DFT results

## amorphous gallium zinc oxide with an atomic Ga:Zn ratio of 1:2, Zn atom (neighbours O at 1.86 and 1.98 Å; nearest metal Zn at 2.69 Å; 4.74 Å from the defect) with the most spin in its sphere at an O vacancy holding one H (charge 0; as H on metal; the missing O was bonded to 1 Ga and 2 Zn; nearest metals Ga at 1.8 Å, Zn at 1.9 Å, Zn at 2.1 Å, Zn at 3.0 Å and Ga at 3.4 Å)
HSE06 on r²SCAN geometries results
remark: not checked against measurements; a learned potential made the glass; the isotropic part lacks core polarization; this form is never the stable one in HSE06
⁶⁷Zn Fermi contact coupling constant: 561 MHz
⁶⁷Zn hyperfine principal value (smallest in magnitude): 548 MHz
intermediate-magnitude ⁶⁷Zn A-tensor principal component: 551 MHz
largest-magnitude principal value of the ⁶⁷Zn hyperfine tensor: 586 MHz

## the reaction SiI2CH3* → SiICH3* + I* on Mo(110)
r²SCAN+rVV10//rev-vdW-DF2 results
remark: the same calculation in rev-vdW-DF2 missed its lab check; the saddle is mainly another motion than the bond's breaking; a reactant or product has no intact minimum; further bonds break past the saddle
intrinsic activation energy of the surface step, from the adsorbed reactant: 0.08 eV

## initially bare amorphous InGaZnO4, after replacing 3.4 O per nm² by 2 Br each, removal of one surface atom as InBr3(g), 1.16 nm² cell
HSE06//r²SCAN+rVV10 results
remark: not checked against measurements; a rebuilt layer, which a real surface needn't reach; an upper bound; one patch of a glass that a learned potential made
energy of removal at the most favourable site found, using surface ligands where any are needed: 2.74 eV

## CH$_2$N* → HCN* + H* on the Si-terminated C54-TiSi$_2$(111) surface
optB88-vdW//rev-vdW-DF2 results
remark: the same calculation in rev-vdW-DF2 missed its lab check
intrinsic activation energy of the surface step, from the adsorbed reactant: 0.54 eV

## rearranged bare monoclinic HfO$_2$(001) after adsorption of 2.8 HCl/nm², 1.05 nm² cell
RPBE//r²SCAN+rVV10 results
change in vacuum level on surface modification, aligned to the potential in the slab interior: 0.12 eV

## bixbyite In2O3 [Ia-3], vacancy of In, on the In site with 6 O neighbours at a mean 2.19 Å, net spin 0 μB at charge -1 and 1 μB at charge -2, in a metastable form at charge -1
HISS results
remark: one charge is never the lowest (negative U)
total mass-weighted distortion ΔQ (-1/-2): 6.45 amu^½ Å
largest atomic displacement between the -1 and -2 charge states: 0.90 Å

## bare TiO$_2$ anatase (101) surface, surface Ti atom (bonded to 5 O, and to Cl of the adsorbate; 0.6 Å below the adsorbate-free surface's top heavy atom) beside the adsorbed product of the step MoO2Cl2 → MoO2Cl* + Cl*, coverage 0.86 per nm²
PBEsol ΔSCF on r²SCAN+rVV10 geometries results
remark: its lab check passed, but had no case like this; the product may have lower forms; less sure for a transition metal in a compound
binding energy offset of the titanium 2p3/2 photoemission peak from the substrate's own peak: 0.08 eV

## [Au(CH$_4$N$_2$S)(H$_2$O)]⁺(aq) + CH$_4$N$_2$S(aq) ⇌ [Au(CH$_4$N$_2$S)$_2$]⁺(aq) + H$_2$O, ligand, in any protonation state: thiourea
ωB97M-V/SMD//B3LYP-D4 with 12 explicit outer waters plus a DLPNO-CCSD(T) correction found without them results
remark: the same calculation in ωB97M-V/SMD missed its lab check; the method's mean absolute error on like measurements is 2.3 log units; a structure keeps a stray imaginary mode
log K for binding at 25 °C: 11.2

## Nb-doped 2H-MoTe$_2$ (P63/mmc, 12.5% of Mo sites substituted, 1.6×10²¹ cm⁻³), bulk layered crystal, periodic array of neutral dopants, at the undoped r2SCAN+rVV10 lattice, site symmetry -6m2
r²SCAN+rVV10 results
remark: not checked against measurements; the moment in the relaxation may come from a coarse k-mesh
total moment μ$_{tot}$ per dopant: 0.10 μ_B

## electron-induced loss of a singly charged hydrogen cation from gas-phase SO(OH)$_2$ leaving neutral SO$_2$(OH) and 2 free electrons, parent molecule: sulfurous acid
PBE0-D3(BJ)//ωB97X-D3(BJ) results
remark: not checked against measurements
0 K thermochemical threshold energy: 17.18 eV

## ScSi [#63], randomly distributed substitutional Sc on Si sites, 6.2 per 100 lattice sites, or 12% of the Si sites
PBEsol results
DOS at E$_F$: 0.70 states/(eV atom)

## [Co(H$_2$O)$_6$]^3+ + H$_3$SiO$_4$^- <=> [Co(H$_3$SiO$_4$)(H$_2$O)$_5$]^2+ + H$_2$O (aqueous), ligand, in any protonation state: silicate
PBE0-D3(BJ)/SMD//B3LYP-D4 with no outer waters results
remark: the same calculation in ωB97M-V/SMD missed its lab check; the method's mean absolute error on like measurements is 8.8 log units
log K for binding at 25 °C: 21.7

## near-interfacial O_i defect in an a-Al$_2$O$_3$/a-InGaZnO$_4$ stack, 1.5 Å into the amorphous InGaZnO4 from interface 1, bonded to 1 O at charge +2, bonded to 1 Al + 1 Ga at charge -2
HSE06 results
remark: one site in one model; one charge is only metastable; the glass itself may hold the carrier; includes a wider rearrangement of the stack; the defect moves or rebonds away from this site; not converged with the cell's size; its depth differs with its charge; this method missed its lab check; includes rebonding
mass-weighted distortion ΔQ (-1/-2): 24.7 amu^½ Å

## gas-phase reaction Ti(C5Me5)(OMe)3 + H2 → Ti(C5Me5)H(OMe)2 + MeOH
PBE0-D3(BJ) results
transition-state imaginary wavenumber (magnitude): 984 cm-1
breaking H-H bond length in the transition state: 1.032 Å
breaking Ti-O bond length in the transition state: 2.101 Å
TS O-H bond distance (bond being made): 1.198 Å
TS Ti-H bond distance (bond being made): 1.944 Å

## pair of neutral Co and Cu atoms in vacuum, lowest electronic state found, head-on collision, by centre-of-mass energy
scalar-relativistic LDA results
remark: not checked against measurements
internuclear separation at closest approach for E = 1 eV: 1.608 Å
internuclear separation at closest approach for E = 3 eV: 1.530 Å
internuclear separation at closest approach for E = 10 eV: 1.371 Å
internuclear separation at closest approach for E = 30 eV: 1.174 Å
internuclear separation at closest approach for E = 100 eV: 0.948 Å
internuclear separation at closest approach for E = 300 eV: 0.734 Å

## Al [#225], pair of substitutional titanium (replacing aluminum) and interstitial hydrogen atoms, 108-site supercell, 1.80 Å apart, sharing 3 host neighbours, H beside 3 Al
r2SCAN results
minimum H-Al distance: 1.83 Å

## GaMe3 adsorbed on TiN(111), with a full layer of NH in the places of the next N, coverage 1.08 per nm², intact
r²SCAN+rVV10 results
remark: an idealized termination
adsorption-induced deformation energy of the surface: 0.04 eV
deformation energy of the adsorbate: 0.04 eV
interaction energy (E$_{int}$) of the distorted fragments, adsorbate and surface: -0.69 eV
dispersion component of the adsorption energy from the nonlocal correlation functional: -0.39 eV

## (0001)-oriented crystalline SiO$_2$ (α-quartz) with 9.7 geminal surface hydroxyls per nm², surface O atom (bonded to H and Si, and to Ta of the adsorbate; donating an H bond to O; 0.2 Å above the adsorbate-free surface's top heavy atom) beside intact adsorbed TaCl5, coverage 0.70 per nm²
r²SCAN ΔSCF on r²SCAN+rVV10 geometries results
remark: its lab check passed, but had no case like this
O 1s core-electron binding energy (CEBE) from the adsorbate-free substrate's vacuum level on a scale anchored to one measured line: 539.09 eV
binding energy offset of the oxygen 1s photoemission peak from the substrate's own peak: 1.08 eV
O 1s BE shift from the substrate line (initial-state part only): 1.24 eV
final-state (screening) contribution to the O 1s binding energy shift from the substrate line: -0.16 eV

## Cu adatom on pseudomorphic 2 ML Pt/Ru(0001)
transition-state theory on r²SCAN+rVV10 results
remark: not checked against measurements; the added element's arrangement is assumed
hop frequency per pathway in the easiest direction at 25 °C: 4e+09 s⁻¹
hop frequency per pathway in the easiest direction at 100 °C: 1.5e+10 s⁻¹
hop frequency per pathway in the easiest direction at 250 °C: 6.3e+10 s⁻¹

## electron-induced dipolar dissociation of gaseous CFBr$_3$ into F⁻ and CBr$_3$⁺
r²SCAN-D4//ωB97X-D3(BJ) results
remark: not checked against measurements
0 K thermochemical threshold energy: 8.82 eV

## diamond cubic Si [Fd-3m], W migration by the interstitial mechanism, path: the lowest for long-range travel, charge +1
PBEsol results
remark: a change of spin could lower the barrier
migration energy: 2.24 eV

## Si2N2O [Cmc21], P on Si's site next to interstitial H, charge 0
r2SCAN results
remark: such values missed their lab check
initial-state ΔE$_B$(Si 2p), defective minus perfect crystal, for a single atom 3.7 Å from the defect centre (lower signed value of 2 site types there): -0.11 eV
Si 2p BE(defective) − BE(pristine), initial state only, single atom, higher-valued of 2 kinds of site at 3.7 Å from the defect centre: 0.05 eV
initial-state N 1s BE shift vs. pristine bulk (one atom, 4.1 Å from defect center): -0.20 eV
initial-state N 1s BE shift vs. pristine bulk (one atom, 4.2 Å from defect center): -0.13 eV

## gaseous OsI⁻, quintet, anion of: osmium monoiodide
ωB97M-V//ωB97X-D3(BJ) results
remark: the triplet is spin-contaminated, so the true gap may differ much
relative electronic energy of the triplet (quintet = 0): 0.52 eV

## the gas-phase dissociation SbMe2(NHMe) → SbMe(NHMe) + CH3
B2GP-PLYP-D3(BJ)//ωB97X-D3(BJ) results
remark: not checked against measurements
BDE at 0 K: 2.38 eV